Computed values

(110)-oriented Ag$_2$Pd$_5$ surface (C2/c), film thickness 9.0 Å / GGA-PBEsol / work function Φ: 4.82 eV
(10$\bar{1}$0)-oriented Ni$_2$SiZr surface (P6$_3$/mmc), film thickness 10.2 Å / HSE / work function Φ: 3.51 eV
In3GaAlSb5 (Imm2), (100) surface, 6.8 Å film / GGA-PBEsol (remark: doubtful) / work function Φ: 4.61 eV
(100)-oriented Mo$_6$Nb$_2$W surface (C2/m), film thickness 12.1 Å / r²SCAN+SOC / work function Φ: 3.91 eV